gallium nitride (GaN), Mg-Fe pair (MgGa–FeGa), charge 0, spin 2, about Cs symmetry, nucleus: Ga with 4 N at 1.93 to 1.96 Å, 3.2 Å from the atom with the most spin, mean of 2 alike by DFT-HSE06 (remark: the isotropic part lacks core polarization) => isotropic hyperfine parameter a(⁶⁹Ga) 18.8 MHz, axial hyperfine coupling constant b of ⁶⁹Ga (with A∥ = a + 2b) 2.04 MHz